First-principles data

Compound & Symmetry & Case & Functional & Remark & Result \\
\hline
Al$_{2}$Mg$_{2}$SSe$_{4}$ & P-3m1 & at 300 K & r²SCAN+rVV10 & - & third-order force as a percentage of the second-order force for classical thermal displacements 19; percent of heat-carrying phonon scattering due to four-phonon processes 8; coherence contribution to lattice thermal conductivity in percent 3 \\
MgCrO4 & C2/m & holes & HSE06 with spin–orbit coupling & The holes are so heavy that they may hop rather than move in bands, which the calculation assumes & highest power factor normalised by the relaxation time at room temperature 12 ×10¹⁰ W/(m K² s); highest power factor normalised by the relaxation time at 600 K 14 ×10¹⁰ W/(m K² s); highest power factor normalised by the relaxation time at 900 K 14 ×10¹⁰ W/(m K² s) \\
CaSeSrTe & R3m & - & r²SCAN and r²SCAN+rVV10 & - & highest polar LO phonon frequency 235 cm⁻¹ \\
AgHg2InTe4 & I-42m & at 300 K & r²SCAN+rVV10 & - & third-order force as a percentage of the second-order force for classical thermal displacements 26; percent of heat-carrying phonon scattering due to four-phonon processes 41; coherence contribution to lattice thermal conductivity in percent 12 \\